{"compound": "ZrCr2SiC4", "space_group": "P3m1, No. 156", "method": "r²SCAN", "formation energy [eV per atom]": 0.12}